DFT-PBEsol run on SrPdP (11-20) (P63/mmc, #194), 8.2 Å film finished: work function Φ = 3.59 eV
hybrid DFT (HSE06) run on La6SbTe3S2 (010) (C2/m, #12), 6.5 Å film finished: work function Φ = 2.33 eV
DFT-PBEsol run on Nb4Mn5Al (110) (P4/mmm, #123), 4.3 Å film finished: work function Φ = 4.43 eV
hybrid DFT (HSE06) run on V2Fe (11-20) (P-3m1, #164), 8.1 Å film finished: work function Φ = 4.82 eV
DFT (r2SCAN) run on ZrRh5In4 (110) (P4/mmm, #123), 6.9 Å film finished: work function Φ = 4.61 eV
DFT-PBEsol run on D019 Fe3Ge (10-10), 13.1 Å film finished: work function Φ = 4.72 eV
DFT-PBEsol run on Ir5Pd (10-10) (P-3m1, #164), 4.7 Å film finished: work function Φ = 5.39 eV
hybrid DFT (HSE06) run on NiAl2 (100) (I4/mmm, #139), 10.0 Å film finished: work function Φ = 4.60 eV
DFT-PBEsol run on Ni8Sb (110) (I4/mmm, #139), 10.6 Å film finished: work function Φ = 4.99 eV
v2-sregTM run on Sr3Al2Sn4 (010) (C2/m, #12), 6.8 Å film finished: work function Φ = 3.31 eV
hybrid DFT (HSE06) run on Ta10Ge7 (11-20) (P-31m, #162), 7.7 Å film finished: work function Φ = 4.13 eV
hybrid DFT (HSE06) run on Fe2Zr3Si4 (010) (C2/m, #12), 3.9 Å film finished: work function Φ = 3.64 eV
rev-vdW-DF2 run on Ca5Zn4Ge, (110) film, about 10 Å thick (on the ordered crystal's own axes) finished: work function Φ = 3.23 eV
HSE12s run on PtPd4 (110) (I4/m, #87), 8.7 Å film finished: work function Φ = 4.99 eV
WC run on ZnAl3 (110) (P4/mmm, #123), 8.0 Å film finished: work function Φ = 4.46 eV
PBEsol+SOC run on Co4Ni (100) (C2/m, #12), 10.6 Å film finished: work function Φ = 4.63 eV
r2SCAN+SOC run on MgHf2In3 (100) (Cmmm, #65), 8.3 Å film finished: work function Φ = 4.15 eV
optB88-vdW run on Ti3FeRh2 (101) (P4/mmm, #123), 11.2 Å film finished: work function Φ = 3.30 eV
HISS run on Ir4CuGa3 (I4/mmm), (100) surface, 6.4 Å film finished: work function Φ = 5.00 eV
DFT (r2SCAN) run on BaGa (I4/mmm), (100) surface, 3.7 Å film finished: work function Φ = 3.41 eV
r2SCAN+SOC run on NbCu2 (100) (I4/mmm, #139), 4.1 Å film finished: work function Φ = 4.27 eV
hybrid DFT (HSE06) run on TiAu2Zn2 (001) (Cmcm, #63), 4.3 Å film finished: work function Φ = 4.43 eV
hybrid DFT (HSE06) run on Zr2Sn (001) (Pnma, #62), 9.1 Å film finished: work function Φ = 3.17 eV
DFT (r2SCAN) run on V11Fe (001) (Immm, #71), 12.4 Å film finished: work function Φ = 4.88 eV
DFT (LDA) run on Sc5Ir4Pd (P4/mmm), (110) surface, 6.7 Å film finished: work function Φ = 3.86 eV
DFT (LDA) run on In2Te, (110)-cut slab, about 12 Å thick, with Au for the outermost In finished: work function Φ = 4.54 eV
hybrid DFT (HSE06) run on Zr5Fe4Co (110) (P4/mmm, #123), 4.4 Å film finished: work function Φ = 3.87 eV
DFT-PBEsol run on TiV2WN2 (Imm2), (010) surface, 8.4 Å film finished: work function Φ = 3.90 eV
MS-PBEl run on UTcC2 (001) (Pnma, #62), 11.0 Å film finished: work function Φ = 4.50 eV
DFT-PBEsol run on Sc6Au5Ag, (010)-cut slab, about 7 Å thick ({110} on the underlying cubic axes), with Li for the outermost Au finished: work function Φ = 3.65 eV
DFT-PBEsol run on Sr3Ca4, (101) film, about 9 Å thick ({710} on the underlying cubic axes), with Y for the outermost Ca finished: work function Φ = 2.72 eV
hybrid DFT (HSE06) run on Sc4Zr (I4/m), (110) surface, 5.1 Å film finished: work function Φ = 2.92 eV